Calculated properties

crystal, symmetry, case, method, remark, result, observed
tetragonal MoNb₂Se, P4/nmm, spin-orbit: if heavy, r²SCAN with the coupling to phonons, -, "linear specific heat coefficient γ_el (r2SCAN, incl. any SOC correction) 16.32 mJ/(mol K²)", -
trigonal Cl₄Cu₇S₃, P3m1, -, r2SCAN, -, ΔH_f -0.5 eV per atom, -
orthorhombic AuCdCuSiTe₄, P222, -, HSE06+D3, -, calculated E_g (direct) 0.40 eV; mass per unit volume 6.29 g cm⁻³; decomposition energy ΔE_d (compound minus competing phases) 225 meV/atom, -
monoclinic Ge₂La₂O₉Sr₂(012) surface, P2₁/c, -, r2SCAN, perhaps lowered by a distortion, surface energy 1.0 J/m^2, -
tetragonal PSSc₂, P4/mmm, -, r2SCAN, -, volume per atom 18 Å³ per atom, -
cubic C₃TiW₃, Pm3̄m, -, r2SCAN, -, ΔH_f -0.3 eV per atom, -
Cs2AgTaTe4, Fddd, -, r2SCAN, -, ΔH_f -0.8 eV per atom, -
ZnIn2SnP4, I-42m, -, r²SCAN+rVV10, -, mass per unit volume 4.67 g cm⁻³; decomposition energy ΔE_d (compound minus competing phases) 8 meV/atom; cohesive energy 3.38 eV per atom, -
tetragonal Al₁₁Cu₅Li₁₆, P4̄m2, -, r2SCAN, -, net spin moment 0.0 μ_B/atom, -
PbLa4Si3O13, P63, -, HSE06, -, calculated band gap 5.9 eV, -
Zn2SiO4, Pmn21, -, r2SCAN, -, total (electronic + ionic) dielectric constant 6, "Zn2SiO4 (willemite, R-3): static permittivity 6.5 (ceramic, at microwave frequency)"
half-Heusler NiPbTi(111) surface, F4̄3m, non-spin-polarized, r2SCAN, -, surface energy 1.6 J/m^2, -
monoclinic CaO₆SiTe, P2₁/c, -, HSE06, -, "lattice thermal conductivity (LTC) along the highest-LTC direction, HSE06-BTE, 300 K 3.08 W/m-K", -
orthorhombic B₅BeGeMg, Cmce, -, r2SCAN, -, G-modulus 111 GPa; Young's modulus (Y) 263 GPa, -
tetragonal GaIn, P4/mmm, -, PBEsol, -, mass per unit volume 7.05 g cm⁻³; decomposition energy ΔE_d (compound minus competing phases) 44 meV/atom; DOS(E_F) 0.41 per eV per atom, -
orthorhombic Mo₃CH₂, Immm, -, linear response in r²SCAN, -, electron-phonon coupling constant 0.72, -
MgBeSi2As4, I-4, -, r2SCAN, -, K_0 73 GPa, -
orthorhombic AsGa₂Sb, Pmn2₁, -, r²SCAN+rVV10, -, ΔH_f -0.3 eV per atom, -
cubic GaLi₂Zn(111) surface, P4̄3m, -, r2SCAN, -, surface energy 0.8 J/m^2, -
hexagonal Ga₂In₇Ni₉, P6̄2m, -, "phonons alone in r²SCAN, at 300 K", -, "electron λ_mfp (300 K, r2SCAN) 14.9 nm", -
rhombohedral Ca₂Lu₃N₄, R3̄m, spin-orbit: if heavy, "the Boltzmann equation for a metal (r²SCAN, scaled by Ziman's formula, with PBEsol's spin-orbit correction)", -, phonon-limited electrical resistivity at 77 K from the Ziman formula 0.66 uOhm cm, -
CoNiPt, Imm2, -, r2SCAN, -, calculated band gap 0.0 eV, -
KTaO3, Pm-3m, "temperature: 300, mass of: K, mass: 204.4", "Boltzmann equation in r²SCAN, with K's mass set to 204.4", -, "share of κ_lat due to interband phonon tunnelling at 300 K (r2SCAN, Boltzmann equation, mass substitution on one element) 6.19 %; four-phonon contribution to the total scattering rate of heat-carrying phonons at 300 K with one element's mass modified (BTE, r2SCAN) 23.7 %; mean free path above which phonons carry half of the heat at 300 K (Boltzmann transport equation, r²SCAN, altered mass for one element) 6.4 nm; BTE-calculated LTC along the a axis at 300 K using r2SCAN with one element assigned a different mass 9.12 W/m-K; r2SCAN lattice thermal conductivity κ_lat in the b direction at 300 K from the Boltzmann transport equation with one element's mass altered 9.12 W/m-K; κ_L along c at 300 K (r2SCAN BTE, mass of one atomic species changed) 9.12 W/m-K", -
hexagonal nickel dichromate(101̄0) surface, P6₃/m, -, r²SCAN+U, -, ionisation energy 8.2 eV, -
rhombohedral Cd₅STe₄, R3m, -, r²SCAN+rVV10, -, largest principal value of the r2SCAN BTE lattice thermal conductivity tensor at 300 K 3.23 W/m-K, -
InSnO2, I4mm, -, r2SCAN, -, minimum plasma frequency over polarization directions 2.07 eV; ratio of the second-largest to the largest principal plasma energy 0.48; solar-weighted absorptance of a planar surface 73 %; visible light transmittance of a film 10 nm thick 90 %; −ε_1/ε_2 at 633 nm 0.00; reflectivity R(λ = 633 nm) 10 %, -
PbLa2Ti4O12, I4/mmm, -, HSE06, -, calculated band gap 3.1 eV, -
trigonal CuTbTe₂, P3m1, -, r²SCAN+rVV10, -, ΔH_f -1.1 eV per atom, -
Al2SiC, R3m, -, r2SCAN, -, net spin moment 0.0 μ_B/atom, -
tetragonal Nb₃O₂₀V₅, P4, -, r²SCAN+U, -, calculated E_g (direct) 1.84 eV, -
Mg2Si, P42/mnm, -, r2SCAN, -, mass per unit volume 1.73 g cm⁻³; cohesive energy 2.68 eV per atom; DOS(E_F) 0.092 per eV per atom, "Mg2Si (cubic, Fm-3m): density 1.94 g/cm³ (298 K)"
monoclinic metaboric acid (HBO₂), -, (102) surface, r2SCAN, -, surface energy 0.2 J/m^2, -